Simulation summary

optB88-vdW predicts that Cd3 S1 Te2 (Cm) has a calculated smallest direct gap of 0.178 eV. DFT-PBEsol gives Nb1 O6 Ta1 Zn1 (P42nm) a calculated smallest direct gap of 2.503 eV. hybrid DFT (HSE06) gives CuAu-ordered Ga2PAs (P-4m2) (on the lattice of Al2PAs) a calculated smallest direct gap of 1.530 eV. Experiment gives GaP0.5As0.5 (alloy, F-43m) a smallest direct gap of 2.04 eV (polycrystal, 1e+17 carriers per cm³, 300 K, electroreflectance). mBJ gives Pb1 S4 Sn1 (I-4) a calculated smallest direct gap of 1.564 eV. DFT-PBE gives Ga2 O6 Sc1 Y1 (P21/c) a calculated smallest direct gap of 2.333 eV. DFT-PBE gives O8 Pb1 Si2 Zr1 (Pmmm) a calculated smallest direct gap of 0.281 eV. GW (G0W0 from PBE) gives C2 Si1 Ti1 (P3m1) (-1% uniaxial strain along [0001]) a calculated smallest direct gap of 1.781 eV. DFT (LDA) predicts that C4 Pd1 Pt1 Rb4 (P-3m1) (+3% biaxial strain in the (0001) plane) has a calculated smallest direct gap of 1.157 eV.